DFT results

| formula | space group | case | theory | remark | result |
|---|---|---|---|---|---|
| MoN | Pnma | C interstitial (Cᵢ), another low site, C takes a site of N and pushes that atom out, C next to 1 N, host N displaced off the lattice sites, 0.52 Å from the nearest ideal N site | r2SCAN+rVV10 on rescaled r2SCAN geometries | not checked against measurements | relative energy above the r2SCAN lowest-energy site, where C has 6 Mo nearest neighbors and host N atoms are relaxed off their lattice sites, no ZPE 0.08 eV |
| 4H-SiC | P63mc | vacancy of Si next to interstitial O, on the quasi-cubic site of Si, net spin 1 μB at charge -1 and 0 μB at charge -2, in a metastable form at charge -1 | DD-r2SCAN | the same atoms are lower as another defect | (−1/−2) charge transition level above the VBM 2.79 eV; (−1/−2) charge transition level below the CBM 0.71 eV |
| tetragonal (P42/nmc) HfO2 with Sc on 12.5% of the cation sites and Mo on 6.25% of the cation sites | - | stress-free, one quasi-random Hf26Sc4Mo2O64 cell | LDA | not checked against measurements; the tetragonal cell is distorted, and is tetragonal only on average | shortest edge length of the pseudo-cubic unit cell 5.002 Å; middle pseudocubic lattice parameter 5.023 Å; longest pseudocubic lattice parameter 5.097 Å |
| wurtzite BeO | P6₃mc | Re atom occupying a Be lattice site (ReBe) | r2SCAN with HSE06 band edges | spin-orbit coupling matters here, and is left out; less sure for a partly filled d or f shell; an unsure finite-size correction; a charge may not be stable; the host's gap may be too narrow | (−2/−3) charge transition level above the VBM 7.83 eV; (−2/−3) charge transition level below the CBM 1.73 eV; (−3/−4) charge transition level above the VBM 8.75 eV; (−3/−4) charge transition level below the CBM 0.82 eV; (−4/−5) charge transition level above the VBM 8.94 eV; (−4/−5) charge transition level below the CBM 0.63 eV |
| bare GaAs(001)-c(4×4)α | - | reaction Ga(C2H5)3(g) → Ga(C2H5)2* + C2H5* (dissociative adsorption; Ga(C2H5)2 goes to the As atom and C2H5 to the Ga atom) at the two atoms of one dimer (bare Ga and bare As), the dimer is the middle one of its block, 1.28 nm² cell | r2SCAN+rVV10 | this method missed its lab check on barriers; no saddle was found; the barrier from the intact adsorbed state is unknown | activation energy from the start of the reaction path 0.00 eV |
| ZnSe (F-43m) with N replacing 3.12% of the Se atoms (6.9×10²⁰ cm⁻³) | - | periodic array of neutral dopants, at the undoped r2SCAN lattice, no spin-orbit coupling | HSE06 on r2SCAN geometries | this method missed its lab check | Burstein–Moss shift of the undoped host at the same hole concentration in the rigid-band approximation 0.279 eV; conductivity effective mass of the undoped host with the same number of holes in the rigid-band model 0.672 m_e; ħω_p (unscreened, undoped host in the RBA, equal hole density) 1.19 eV |
| fluorinated anatase TiO₂(101) at an F density of 10.3 per nm² | - | reaction Ti* + F* + HI(g) → TiI* + HF(g) at a top Ti atom (originally bonded to 4 O and 2 F), 1.16 nm² cell | RPBE//r2SCAN+rVV10 | not checked against measurements | energy change on ligand uptake 0.38 eV |
| SiH₂I* dissociation into SiH₂* + I* on ScSi(010) (Sc/Si termination, c < a < b setting) | - | - | harmonic transition-state theory on optB88-vdW//rev-vdW-DF2 | the same calculation in rev-vdW-DF2 missed its lab check on barriers | log₁₀(k_−1/s⁻¹), reverse step, per site with θ = 1 for each reacting adsorbate, T = 300 °C 5.2 |
| bare Pt(111) surface | - | surface Pt atom (bonded to 9 Pt, and to C of the adsorbate; 0.1 Å above the adsorbate-free surface's top heavy atom; one of 3 alike) beside the adsorbed product of the step CCTBA → CO* + C11H10Co2O5* (CCTBA dissociates at its Co-C bond), coverage 0.94 per nm² | PBEsol ΔSCF on r2SCAN+rVV10 geometries | its lab check passed, but had no case like this; the program warned about the relaxation's electronic state; the product may have lower forms | Pt 4f7/2 binding energy (referenced to the Fermi level, calibrated to one measured line) 71.17 eV; Pt 4f7/2 binding energy shift relative to the substrate peak 0.10 eV |
| Ir(111) surface step N₂O(a) → N₂(a) + O(a) (1.9 MeCp/nm² preadsorbed) | - | 1.61 nm² cell | harmonic transition-state theory on RPBE//rev-vdW-DF2 | - | log₁₀(k_−1/s⁻¹), reverse step, per site with θ = 1 for each reacting adsorbate, T = 300 °C -4.9; log10(s_r) at 300 °C, with s_r the reactive sticking coefficient without blocking by the layer -4.9 |
| amorphous InGaZnO4 with 6.9 OH per nm² | - | band of the O-H stretch of weakly hydrogen-bonded OH bonded to Ga (one mode per cell) at the reacting site before the step O-H* + O-ZnEt* → (O)2Zn* + C2H6 (earlier: ZnEt2 binds at O-H and loses Et as C2H6), 1.2 nm² cell | PBEsol | such values missed their lab check in r2SCAN+rVV10; one small patch, and a learned potential made the glass | harmonic frequency ω 3466 1/cm |
| m-ZrO₂ | - | Ta atom occupying a Zr lattice site adjacent to an Al atom occupying a Zr lattice site (TaZr–AlZr), charge +1, spin 1/2, about C1 symmetry, nucleus: O with 1 Al at 1.85 Å and 2 Zr at 2.05 to 2.17 Å, 2.67 Å from the atom with the most spin | r2SCAN on HSE06 geometries | a lower, rearranged state exists | e²qQ/h for ¹⁷O -0.89 MHz; ∫(ρ↑ − ρ↓) dV over the atom's Voronoi cell 0.058 electrons |
| initially bare Ru(10-10), after adsorbing 2.2 F per nm² | - | reaction 1/2 F2(g) → F(surface), 0.92 nm² cell | r2SCAN+rVV10 | this method missed its lab check; not fully relaxed; r2SCAN+rVV10's magnetism here may be an artefact | cumulative average reaction energy up to this coverage, starting from zero -3.57 eV; mean energy change of the reaction on going from 1.1 nm⁻² to this coverage -3.57 eV |
| amorphous In-Ga-Zn-O (In:Ga:Zn = 3:2:1) | - | O atom (bonded to 2 In and 1 Ga; 3.09 Å from the defect) at an O vacancy holding one H (charge +1; as H on metal; the missing O was bonded to 2 In and 1 Ga; nearest metals In at 1.9 Å, In at 2.1 Å, Ga at 2.7 Å, Ga at 3.1 Å and Ga at 3.4 Å) | r²SCAN | such values missed their lab check; a learned potential made the glass | nuclear quadrupole coupling constant C_Q of ¹⁷O 4.78 MHz; EFG asymmetry parameter η 0.35 |
| hydroxylated alpha-Al₂O₃ (0001) carrying 15.3 × 10¹⁴ bridging OH/cm² | - | band of the O-H stretch of hydrogen-bonded OH bonded to two Al and Ru (the higher in wavenumber of 2 such; one mode per cell) at the reacting site after the step O-H* + RuCp2 → O-Ru(C5H5)* + CpH, 1.4 nm² cell | PBEsol | not checked against measurements; the product may have lower forms | IR intensity per cell with the field normal to the surface 9.5 km/mol |
| amorphous In2O3 | - | O atom (bonded to 4 In; 3.32 Å from the defect) at two interstitial H from a split H2 (charge 0; as one H on metal and a hydroxyl; the metals nearest to either H are In at 1.9 Å, In at 2.1 Å, In at 2.6 Å, In at 2.6 Å and In at 3.1 Å) | HSE06 on r2SCAN geometries | such values missed their lab check; a learned potential made the glass; includes a lasting rearrangement of the glass; the sign means little, as η is near 1 | nuclear quadrupole coupling constant C_Q of ¹⁷O 1.87 MHz |
| Ni grain boundary diffusion along the Σ9 (221)[11̄0] symmetric tilt boundary in fcc Al | - | - | RPBE | the same calculation in r2SCAN missed its lab check | vacancy-mediated migration barrier of substitutional Ni on Al sites along [11̄0], as an Ni–vacancy pair 0.53 eV; vacancy-mediated migration barrier of substitutional Ni on Al sites along [114̄], as an Ni–vacancy pair 0.64 eV; diffusion barrier of the Ni interstitial or interstitialcy along [11̄0] 0.60 eV; diffusion barrier of the Ni interstitial or interstitialcy along [114̄] 1.19 eV |
| α-cristobalite SiO₂(101) surface with 4.9 single silanol groups per nm² | - | band of the bend of OH bonded to Si (mixed with the Si-O stretch of OH bonded to Si; motion of the slab's own bonds; 5 modes per cell) at the reacting site after the step O-HfCl3* + Me2NNH2 → O-HfCl2(NHNMe2)* + HCl (earlier: HfCl4 binds at O-H and loses Cl as HCl), 1.6 nm² cell | r2SCAN+rVV10 | such values missed their lab check in r2SCAN+rVV10; the product may have lower forms | lowest harmonic normal-mode frequency within the band 835 1/cm; ν̃_harm of the band's highest-wavenumber component 900 1/cm; vibrational wavenumber (harmonic, probing field normal to the surface) 895 1/cm; harmonic frequency for in-plane polarization 848 1/cm |
| WN | Pm3̄m | Brᵢ migration, at rest Br takes a site of N and pushes that atom out, under 1 bar each of HBr and H2, as if the solution stayed dilute and no compound formed | r2SCAN + harmonic transition-state theory | not checked against measurements; the lowest interstitial has a host atom off its site, which may take a high barrier to reach; in the undisturbed crystal it would dissolve less, bind to vacancies much more strongly and perhaps move faster; the small cell strains the interstitial, raising its energy; one saddle of the network is mostly a move of host atoms, with an assumed prefactor; a lower path may have been missed | log10 permeability in atoms/(m·s) at 100 °C -132.7; log10 permeability in atoms/(m·s) at 400 °C -66.3; log10 permeability in atoms/(m·s) at 800 °C -35.5 |
| Pca2_1 Hf₀.₅Zr₀.₅O₂(001) ferroelectric capacitor with RuAl(110) top and bottom electrodes in short circuit | - | 8 cation planes thick, ordered alloy, CsCl-type RuAl strained to fit the film, abrupt single-domain model, polarization counted from cubic fluorite, with 1/2 N added for each outermost cation at its top interface, at the bottom electrode | PBEsol with a finer k-mesh on r2SCAN+rVV10 geometries | the same calculation in r2SCAN+rVV10 missed its lab check; includes any change in the interface's bonding | n-type Schottky barrier for P away from the electrode relative to P toward it -0.09 eV |
| rocksalt MgO with 1 Al_Mg and 1 N_O per 16 f.u. | - | lowest arrangement found, stress-free, space group I4mm, pseudocubic axes a ≤ b ≤ c | LDA | the same calculation in r2SCAN+rVV10 missed its lab check | soft-mode wavenumber along a 231 1/cm; soft-mode frequency (E ∥ b) 372 1/cm; ω_soft (E ∥ c) 372 1/cm; soft-mode fraction of the ionic dielectric constant along a 0.18; soft-mode fraction of the ionic dielectric constant along b 0.30; soft-mode fraction of the ionic dielectric constant along c 0.30 |
| bare W(110) surface | - | C atom (bonded to 3 H and Ga) of intact adsorbed GaMe3, coverage 0.88 per nm² | r2SCAN+rVV10 | at best metastable, as a reacted form is lower | d_C-H 1.09 Å; d_C-Ga 1.98 Å; height relative to the topmost heavy atom of the surface before adsorption 3.6 Å |
| rutile SnO₂ | P4₂/mnm | Pt atom occupying a Sn lattice site (PtSn) | HSE06 | a charge may not be stable | q_max (stable charge states) 2 e |
| perovskite BaTiO3 with 4 Sr for Ba and 4 Hf for Ti in 8 formula units | - | one quasi-random cell, stress-free, space group P1, pseudocubic axes a ≤ b ≤ c | PBEsol | the same calculation in r2SCAN+rVV10 missed its lab check; the cell is polar, so this may be a frozen ferroelectric's response | soft-mode wavenumber along a 154 1/cm; soft-mode frequency (E ∥ b) 66 1/cm; ω_soft (E ∥ c) 153 1/cm; soft-mode fraction of the ionic dielectric constant along a 0.22; soft-mode fraction of the ionic dielectric constant along b 0.27; soft-mode fraction of the ionic dielectric constant along c 0.15 |